{"formula": "IGZO", "sg": "P2/m", "case": "substitutional W on the In site adjacent to a Zn vacancy defect, chemically ordered cations, lowest-energy relaxed structure in each charge state", "xc": "HSEsol", "remark": "not checked against measurements", "Ω_rel for q = +1 with EF at the valence-band maximum [Å3]": -3.4, "relaxation volume for q = +1, EF at the CBM [Å3]": 0.3, "linear strain dependence of the formation energy under in-plane biaxial tension on (001), defect charge +1, Fermi level pinned at the valence band edge [meV/%]": 95, "slope of defect formation energy vs. tensile strain, uniaxial stress along [100], charge +1, Fermi level at the valence band edge [meV/%]": -13}
{"formula": "a-InGaZnO (In:Ga:Zn = 2:2:1) with one O atom replaced by F", "case": "site-averaged (n = 3), host O bonded to 1 In and 2 Ga before substitution", "xc": "HSE", "remark": "a learned potential made the glass; not checked against measurements; some sites trap no further electrons; some of its traps are shallow in r2SCAN, and may ionise in a larger cell", "Ec − ε(-/+) [eV]": -0.82}